tetragonal lead bismuth oxyiodide (I4mm, no. 107) was studied in r2SCAN, where its G-modulus equals 26 GPa and its Young's modulus E equals 65 GPa.
orthorhombic Al5As3Se3 (Pmm2, no. 25) was studied in DD-r2SCANH with spin-orbit coupling, where its smallest vertical gap relative to the band gap Eg, both from DD-r2SCANH equals 0.00 eV.
Within AMSET without the carriers' screening of phonons (r2SCAN's bands fitted to HSE06's, with spin-orbit coupling), chalcopyrite BeSnAs2 (I-42d, no. 122) is found to have a μe (AMSET, 300 K) of 409 cm² V⁻¹ s⁻¹, an AMSET-calculated power factor (PF) at 300 K, maximised over electron concentration of 20.8 μW/(cm K²), a thermoelectric power from AMSET for 10¹⁹ electrons/cm³ at 300 K of -252 uV/K, a maximum figure of merit zT under electron doping at 300 K using an assumed lattice thermal conductivity of 0.49, an AMSET electron mobility along the second-best axis at 300 K of 569 cm² V⁻¹ s⁻¹ and an inverse electron lifetime due to polar phonons in the impurity-free crystal at 300 K of 12.7 per ps.
tetragonal Na8BeAl4Si7O24Cl2 (P-4, no. 81) was studied in HSE06, where its calculated smallest direct band-gap energy Eg,dir equals 5.92 eV.
Within r2SCAN+DMFT at 600 K with no U on the anions, tetragonal Sc4TiN4 (I4/m, no. 87) is found to have a DMFT optical spectral weight below 0.5 eV relative to band theory of 99 %, a T_vis of a 10 nm metal film from DMFT of 57 %, a flat-surface solar absorptivity calculated by DMFT of 55.4 %, a DMFT-calculated linear absorption coefficient for 5000 nm light of 30.9 per μm, a DMFT reflectance at 5000 nm of 90 % and a paramagnetic gap from the DMFT optics calculation of 0.0 eV.
rhombohedral Zn3BeS4 (R3m, no. 160) (temperature: 300) was studied in Boltzmann equation in the hybrid HSE06, where its average lattice thermal conductivity at 300 K from the Boltzmann transport equation (HSE06) equals 16.91 W/m-K, its lattice thermal conductivity along the least conductive direction at 300 K (BTE, HSE06) equals 15.87 W/m-K, its κph anisotropy ratio (max/min, 300 K, HSE06-BTE) equals 1.10, its average fractional linewidth Γ/ω at T = 300 K from the HSE06 phonon BTE equals 1.30 % and its wave-like tunneling fraction of κL at 300 K from the Boltzmann transport equation with HSE06 equals 2.00 %.
Within r2SCAN+rVV10, RbNbB2O6 (Pmn21) is found to have an E_f of -2.7 eV/atom.
Within r2SCAN, rhombohedral NaTlO2 (R-3m, no. 166) is found to have a G-modulus of 44 GPa and a Young's modulus E of 113 GPa.